DFT results

Crystal	Symmetry	Case	Functional	Remark	Theoretical direct band gap [eV]	measured
zincblende BeS	F-43m, no. 216	-	rVV10	-	5.624	-
In2SnTeO8	Cmmm, no. 65	-	HSE	-	2.558	-
β-Ga2Se3	-	+3% biaxial strain in the (010) plane	HSE	-	1.964	unstrained Ga2Se3 (β, Cc): band gap = 1.98 eV (300 K, electrical)
CoPS4	C2/m, no. 12	-	HSEsol	-	1.573	-
PbS	P2_1/m, no. 11	at 1.5 GPa	HLE16	-	1.708	PbS (rocksalt, Fm-3m) at ambient pressure: smallest direct gap = 0.41 eV (300 K)
KInCl4	I-4, no. 82	-	HSE	doubtful: it relaxed to a cell whose proportions differ from the given one's by over 8%	5.352	-
ordered In0.8Ga0.2P0.6As0.4	R3m, no. 160	-	N12	-	0.157	-
BeCdGeS3O	P1, no. 1	+2% biaxial strain in the (010) plane, other dimensions held	DD-RSH-CAM	-	3.543	-
Cu2CdO4	I4_1/amd, no. 141	-	LDA	-	0.845	-
Al2SnSe	I-42d, no. 122	+1% biaxial strain in the (110) plane	HSE	-	1.529	-
chalcopyrite CuBSe2	I-42d, no. 122	+1.5% biaxial strain in the (001) plane, other dimensions held	HSE12	-	2.731	-
Na2SbO3F	I4mm, no. 107	-	WC	-	2.142	-